Simulation summary

| Crystal | Symmetry | Method | Remark | Formation energy from the elements [eV atom⁻¹] |
|---|---|---|---|---|
| RbNaCuBr4 | I-4m2 | PBEsol | - | -1.04 |
| ordered Hf0.5Zr0.5N | P-6m2 | PET-MAD-S 1.6 (machine-learned potential) | - | -1.95 |
| Li2Mg3As2Se | P4/mmm | PBEsol | doubtful: it includes the strain energy of another functional's geometry | -0.74 |
| MoNi | P-6m2 | PBEsol | - | 0.14 |
| InMn2LiTe4 | I-42m | MACE-MPA-0 (machine-learned potential) | - | -0.42 |
| spinel zinc orthostannate | Fd-3m | PBEsol | - | -1.48 |
| manganese gallate | Fd-3m | r²SCAN | doubtful: it includes the strain energy of another functional's geometry | -2.11 |
| ordered Sc0.25Al0.75N | Cm | LDA | doubtful: it includes the strain energy of another functional's geometry | -1.69 |